* MnNb₄ (I4/m), +3% biaxial strain in the (001) plane: PBEsol mean density of states in a window of roughly ±0.2 eV centred on EF 0.894 states/eV per atom, total energy per atom referenced to zero strain 24.62 meV/atom, mean in-plane normal stress in the tension-positive convention 7.767 GPa
* Co₃ScC (Pm3̄m), on the lattice of ScRh3C: GAM mean density of states in a window of roughly ±0.2 eV centred on EF 1.324 states/eV per atom, DOS spin polarization near EF -63.21 %, maximum local spin moment 1.560 μB
* W₈TaZr (P1̄): rev-vdW-DF2 mean density of states in a window of roughly ±0.2 eV centred on EF 0.458 states/eV per atom
* TiAl₃ (titanium trialuminide) (Pmmm): MS2 mean density of states in a window of roughly ±0.2 eV centred on EF 0.500 states/eV per atom
* NiTiTa₂ (P4mm): r²SCAN mean density of states in a window of roughly ±0.2 eV centred on EF 0.730 states/eV per atom, average electron speed at the Fermi level 2.471 10⁵ m/s, unscreened plasma energy averaged over polarisation directions 3.139 eV, intraband plasma frequency ωp (E ∥ ab) 3.555 eV, c-axis unscreened plasma energy 2.071 eV, ρ × λ (directional average) 16.31 10⁻¹⁶ Ω m²
* GaTa₃ (Pmmn): r²SCAN mean density of states in a window of roughly ±0.2 eV centred on EF 0.741 states/eV per atom
* InRu₃Sc₂ (Cmmm): HSE12s mean density of states in a window of roughly ±0.2 eV centred on EF 0.539 states/eV per atom
* Ta5Ru (C2/m), -1.5% uniaxial strain along [010]: HSE06 mean density of states in a window of roughly ±0.2 eV centred on EF 0.582 states/eV per atom, total energy per atom referenced to zero strain 2.852 meV/atom, axial stress under uniaxial loading (tensile positive) -3.551 GPa